Calculated properties

Formula, Case, Functional, Remark, Result
"Br-covered ZrN(100) at a coverage of 4.8 Br atoms/nm², starting from the clean surface", "periodic surface cell, 0.84 nm² in area", r2SCAN+rVV10, from a provisional projection, bond-averaged Br-Zr ICOHP for added Br atoms with Zr coordination number 1 -4.72 eV; mean bromine–zirconium bond order (ICOBI) for added bromine bound to 1 Zr 0.91
the reaction CH3Cl* → CH3* + Cl* on Al-terminated NiAl(100), -, harmonic transition-state theory on rev-vdW-DF2, this method missed its lab check on barriers, log10 k_fwd (s⁻¹) at 200 °C 11.5; log10 k_fwd (s⁻¹) at 300 °C 11.9; log10 k_fwd (s⁻¹) at 400 °C 12.1; log10 of the backward rate constant in site⁻¹ s⁻¹ at 300 °C and unit coverages -11.7; log10 of the reactive sticking coefficient at 300 °C -0.1